DFT results

## amorphous In-Ga-Zn oxide (In:Ga:Zn = 1:4:1), O atom (neighbours Ga at 1.92 Å (which has 4 O), Zn at 1.95 Å (4 O), Ga at 2.00 Å (5 O), Ga at 2.01 Å (4 O); 2.87 Å from the defect) at an O vacancy (charge 0; the missing O was bonded to 2 Ga; nearest metals Ga at 1.7 Å, Ga at 1.7 Å, Zn at 2.7 Å, Ga at 2.9 Å and Zn at 3.1 Å), 1 eV broadening, energy scale calibrated to ZnO's measured peak
r²SCAN with half a core hole results
remark: such values missed their lab check; a learned potential made the glass
E_onset (O K-edge, σ = 0.25 Mb): 532.72 eV
O K-edge absorption centroid position in the 528–548 eV window: 539.44 eV
O K-edge XAS peak position (1st of 2 peaks): 535.1 eV
hν at the 2nd of 2 O K-edge absorption maxima: 539.8 eV

## non-crystalline In-Zn oxide of metal composition In:Zn = 1:2, O atom (neighbours Zn at 1.96 Å (which has 4 O), Zn at 2.09 Å (4 O), In at 2.19 Å (6 O), In at 2.21 Å (6 O)), defect-free, quenched sample 3, 1 eV broadening, energy scale calibrated to ZnO's measured peak
r²SCAN with half a core hole results
remark: such values missed their lab check; a learned potential made the glass
E_onset (O K-edge, σ = 0.25 Mb): 531.65 eV
O K-edge absorption centroid position in the 528–548 eV window: 538.57 eV
O K-edge XAS peak position (1st of 2 peaks): 534.1 eV
hν at the 2nd of 2 O K-edge absorption maxima: 537.1 eV

## non-crystalline In-Zn oxide of metal composition In:Zn = 1:5, O atom (neighbours Zn at 1.88 Å (which has 4 O), Zn at 1.93 Å (4 O), In at 2.07 Å (5 O); 3.32 Å from the defect) at an O vacancy (charge 0; the missing O was bonded to 3 In; nearest metals In at 1.8 Å, In at 1.9 Å, In at 2.3 Å, Zn at 3.1 Å and Zn at 3.2 Å), 1 eV broadening, energy scale calibrated to ZnO's measured peak
r²SCAN with a full core hole results
remark: such values missed their lab check; a learned potential made the glass
E_onset (O K-edge, σ = 0.25 Mb): 530.42 eV
O K-edge absorption centroid position in the 528–548 eV window: 538.73 eV
O K-edge XAS peak position (1st of 5 peaks): 531.0 eV
hν at the 2nd of 5 O K-edge absorption maxima: 533.9 eV
E_peak (O K-edge absorption, peak 3 of 5): 536.5 eV
E_peak (O K-edge XAS, peak 4 of 5): 541.6 eV

## non-crystalline In-Ga oxide of metal composition In:Ga = 1:2, O atom (of a hydroxyl; neighbours Ga at 1.97 Å (which has 5 O), Ga at 1.99 Å (6 O); H at 0.970 Å; 0.97 Å from the defect) at interstitial H (charge +1; as a hydroxyl; nearest metals Ga at 2.5 Å, Ga at 2.5 Å, Ga at 2.7 Å, Ga at 3.3 Å and Ga at 3.5 Å), 1 eV broadening, energy scale calibrated to ZnO's measured peak
r²SCAN with half a core hole results
remark: such values missed their lab check; a learned potential made the glass
E_onset (O K-edge, σ = 0.25 Mb): 534.84 eV
O K-edge absorption centroid position in the 528–548 eV window: 540.45 eV
O K-edge XAS peak position (1st of 3 peaks): 536.8 eV
hν at the 2nd of 3 O K-edge absorption maxima: 540.9 eV
E_peak (O K-edge absorption, peak 3 of 3): 546.1 eV

## amorphous InGaZnO4 with a low mass density of 5.24 g cm⁻³, O atom (of those within 4 Å) whose 1s level changes most at an O vacancy (charge +2)
r²SCAN with a full core hole results
remark: such values missed their lab check; a learned potential made the glass; some sites aren't minima in HSE06; most sites include a lasting rearrangement of the glass
mean O K-edge absorption onset over the 3 sites bonded to 2 In, 1 Ga and 1 Zn (cross-section threshold 0.25 Mb, 1 eV broadening, calibrated to the measured ZnO peak): 531.44 eV
O K-edge absorption onset averaged over the 4 sites bonded to 2 In and 1 Zn (0.25 Mb threshold, 1 eV broadening, calibrated to the measured ZnO peak): 531.15 eV
O K-edge absorption onset averaged over the 3 sites bonded to 2 In and 2 Zn (0.25 Mb threshold, 1 eV broadening, calibrated to the measured ZnO peak): 531.57 eV
mean O K-edge absorption onset over the 5 sites bonded to 1 In, 1 Ga and 1 Zn (cross-section threshold 0.25 Mb, 1 eV broadening, calibrated to the measured ZnO peak): 531.49 eV
O K-edge XAS centroid (528–548 eV, 1 eV broadening, calibrated to the measured ZnO peak, averaged over 35 sites): 538.49 eV
O K-edge XANES centroid energy (min. of 35 sites, range 528–548 eV, broadening 1 eV, calibrated to the expt. ZnO peak): 537.78 eV

## non-crystalline Ga-Zn oxide of metal composition Ga:Zn = 1:2, O atom (neighbours Ga at 1.84 Å (which has 4 O), Zn at 1.88 Å (4 O), Zn at 1.90 Å (4 O)), defect-free, quenched sample 5, 1 eV broadening, energy scale calibrated to ZnO's measured peak
LAK with a full core hole on r²SCAN geometries results
remark: such values missed their lab check; a learned potential made the glass
E_onset (O K-edge, σ = 0.25 Mb): 532.10 eV
O K-edge absorption centroid position in the 528–548 eV window: 538.49 eV
O K-edge XAS peak position (1st of 4 peaks): 534.2 eV
hν at the 2nd of 4 O K-edge absorption maxima: 536.9 eV
E_peak (O K-edge absorption, peak 3 of 4): 539.7 eV
E_peak (O K-edge XAS, peak 4 of 4): 546.0 eV

## amorphous indium gallium zinc oxide with an atomic ratio of In:Ga:Zn = 2:3:1, O atom (neighbours Ga at 1.83 Å (which has 4 O), In at 2.07 Å (6 O), In at 2.21 Å (6 O)), defect-free, quenched sample 3, 1 eV broadening, energy scale calibrated to ZnO's measured peak
r²SCAN with a full core hole results
remark: such values missed their lab check; a learned potential made the glass
E_onset (O K-edge, σ = 0.25 Mb): 531.68 eV
O K-edge absorption centroid position in the 528–548 eV window: 538.61 eV
O K-edge XAS peak position (1st of 3 peaks): 533.4 eV
hν at the 2nd of 3 O K-edge absorption maxima: 538.7 eV
E_peak (O K-edge absorption, peak 3 of 3): 546.4 eV

## non-crystalline In-Ga oxide of metal composition In:Ga = 1:5, O atom (neighbours Ga at 1.84 Å (which has 5 O), Ga at 1.87 Å (4 O), Ga at 1.97 Å (6 O)), defect-free, quenched sample 8, 1 eV broadening, energy scale calibrated to ZnO's measured peak
r²SCAN with a full core hole results
remark: such values missed their lab check; a learned potential made the glass
E_onset (O K-edge, σ = 0.25 Mb): 533.09 eV
O K-edge absorption centroid position in the 528–548 eV window: 538.90 eV
O K-edge XAS peak position (1st of 2 peaks): 535.0 eV
hν at the 2nd of 2 O K-edge absorption maxima: 538.4 eV